Computed values

According to r2SCAN+D3(BJ)-ATM, the rhombohedral AlYCO(11-20) surface (R-3m) (thickness t = 8.6 Å) has a valence band maximum below the vacuum level of 3.31 eV.
According to DFT-HSE06, V_Se⁰ in trigonal Sr3SeTe2 (P-3m1) (supercell of 24 atoms) has a theoretical largest Eg near the Fermi energy of 1.485 eV and a theoretical gap between the highest occupied and lowest unoccupied levels of 0.701 eV.